When a suspended 1.07 nm diameter [0001]-oriented nanowire of tantalum(III) nitride in P-6m2 (24 atoms per unit cell, composition Ta$_{12}$N$_{12}$, competing magnetic state with local moments up to 0.3 μ_B summing to 0 μ_B) is calculated with RPBE on rescaled r²SCAN geometries (remark: functionals differ widely on its moments), the relative energy per 24-atom cell (above its spin state with moments of up to 0.08 μB that sum to 0 μB) is 0.007 eV.